{"formula": "NiHf₂S₄", "sg": "#2", "xc": "DFT-r2SCAN", "energy of formation [eV per atom]": -1.5}
{"formula": "Li7YZr2N6", "sg": "P-31m", "xc": "DFT-r2SCAN", "energy of formation [eV per atom]": -1.1}
{"formula": "CaMgCdAs₂", "sg": "#156", "xc": "DFT-r2SCAN", "energy of formation [eV per atom]": -0.9}
{"formula": "AgCdAlTe₃", "sg": "#8", "case": "hydrogen interstitial", "xc": "the study of a defect (r2SCAN+rVV10, against HSE06's band edges)", "defect's formation energy in mid-gap, under the growth that favours it [eV]": 1.37}
{"formula": "Na2Si25C24H15I", "sg": "P1", "xc": "r2SCAN+rVV10", "depth of the self-trapped hole's level [eV]": 1.64, "hole self-trapping energy [eV]": 0.81}
{"formula": "Ti₄C₃Te", "sg": "#194", "xc": "DFT-r2SCAN", "shear modulus [GPa]": 128, "Young's modulus [GPa]": 313}
{"formula": "Fe₂GaB₂", "sg": "#65", "case": "(111) facet", "xc": "DFT-r2SCAN", "work function [eV]": 4.7}
{"formula": "Sn₃O₄", "sg": "#135", "xc": "HSEsol", "calculated band gap [eV]": 2.4, "experiment": "Sn3O4 (phase not stated): optical gap 2.62 eV (hydrothermally grown microspheres)"}